DFT results

Sc3RhPt2Ga3 (P-62m) | r2SCAN | 3d orbital population per Sc atom (occupied states) 1.8 | normalized first moment of the occupied Sc 3d projected density of states about EF -2.49 eV | 4d orbital population per Rh atom (occupied states) 8.4 | normalized first moment of the occupied Rh 4d projected density of states about EF -2.68 eV | 5d orbital population per Pt atom (occupied states) 9.0 | normalized first moment of the occupied Pt 5d projected density of states about EF -3.81 eV
orthorhombic Sc8Zr (Fmm2) | r2SCAN | Fermi-level DOS projected onto Sc 3d orbitals (per eV per Sc atom) 0.76 | Fermi-level DOS projected onto Zr 4d orbitals (per eV per Zr atom) 0.86